crystal	symmetry	case	method	remark	result
monoclinic HfO2	P21/c	Ba on Hf's site next to Ti on Hf's site, in its lowest form at each charge	HSE06	not checked against measurements	(3−/2−) triple acceptor level above the valence band 4.49 eV; pressure coefficient of ε(-2/-3) − E_V 23 meV/GPa; pressure coefficient of the (-2/-3) transition level relative to the conduction band, as depth below the CBM -22 meV/GPa
4H-silicon carbide	-	C-N pair (C_i–N_i), most stable geometry for each charge state	r2SCAN	not checked against measurements	(−/+) transition level above the valence band 2.22 eV; pressure coefficient of ε(+1/-1) − E_V 3 meV/GPa; pressure coefficient of the (+1/-1) transition level relative to the conduction band, as depth below the CBM -1 meV/GPa
HfZrO4	Cmmm	Pt on Zr's site	r2SCAN with HSE06 band edges	spin-orbit coupling matters here, and is left out; less sure for a partly filled d or f shell; a charge may not be stable; the host's gap may be too narrow	(−/0) acceptor level above the valence band 3.30 eV; (−/0) acceptor level below the conduction band 2.00 eV; (2−/−) double acceptor level above the valence band 3.50 eV; (2−/−) double acceptor level below the conduction band 1.80 eV
α-alumina	-	Ge-La pair (GeAl–LaAl), most stable geometry for each charge state	DD-r2SCAN	not checked against measurements	(+/2+) double donor level above the valence band 1.44 eV; pressure coefficient of ε(+2/+1) − E_V -9 meV/GPa; pressure coefficient of the (+2/+1) transition level relative to the conduction band, as depth below the CBM 59 meV/GPa
alpha-quartz silica	P3_221, No. 154	Hf-F pair (Hf_Si–F_i), total spin moment of 0 μB in the +1 charge state and 1 μB in the 0 charge state, with a metastable structure in the +1 charge state	DD-r2SCAN	the same atoms are lower as another defect	(0/+) donor level above the valence band 1.58 eV; (0/+) donor level below the conduction band 9.00 eV
baddeleyite (zirconia)	-	N-Ta pair (NO–TaZr), most stable geometry for each charge state	r2SCAN	the pair may not be bound; its two charges lie on unlike sites or axes; not checked against measurements	(0/3+) transition level above the valence band 0.81 eV; pressure coefficient of ε(+3/0) − E_V -4 meV/GPa; pressure coefficient of the (+3/0) transition level relative to the conduction band, as depth below the CBM 4 meV/GPa
cadmium telluride (CdTe)	-	Gd substituting for Cd (GdCd)	HSE06 + a hydrogenic model with r2SCAN's band mass	spin-orbit coupling matters here, and is left out; this method missed its lab check; 4f levels left out	(0/+) donor level above the valence band 1.56 eV; (0/+) donor level below the conduction band 0.01 eV
Ge4SeS3	P-1, No. 2	Mo in an interstitial position (Mo_i), alloy with an ordered atomic arrangement	r2SCAN+rVV10 with HSE06 band edges	a lower state may be missing; less sure for a partly filled d or f shell; a charge may not be stable	(2+/3+) triple donor level above the valence band 0.33 eV; (2+/3+) triple donor level below the conduction band 1.28 eV; (4−/2−) transition level above the valence band 1.43 eV; (4−/2−) transition level below the conduction band 0.19 eV
indium gallium zinc oxide (ZnInGaO4)	R3m, No. 160	Co substituting for In (CoIn)	HSE06	less sure for a partly filled d or f shell; the host's gap may be too narrow; this method missed its lab check	(0/+) donor level above the valence band 0.64 eV; (0/+) donor level below the conduction band 2.42 eV; (−/0) acceptor level above the valence band 2.05 eV; (−/0) acceptor level below the conduction band 1.00 eV
magnesium oxide (MgO)	-	Co substituting for Mg (CoMg), total spin moment of 0 μB in the +1 charge state and 1 μB in the 0 charge state, with a metastable structure in the 0 charge state	r2SCAN	the spin is unsure; a lower electronic state was found; this method missed its lab check	(0/+) donor level above the valence band 2.13 eV; (0/+) donor level below the conduction band 3.56 eV